Zr2InSn [P4/mmm], point defect Vac_Sn^{0}, 32-atom cell; r2SCAN; mean outward displacement of first-shell atoms from the defect site: -0.041 Å; maximum host-atom displacement: 0.115 Å
Sc3CoAu2 [P4/mmm], point defect Au_Sc^{0} (14-fold site), 24-atom cell; PBEsol; DOS near EF (about ±0.4 eV): 0.660 states/eV per atom; near-EF spin polarization: 1.74 %; total spin moment ms of the cell: 1.789 μ_B; largest atomic spin magnetic moment: 0.738 μ_B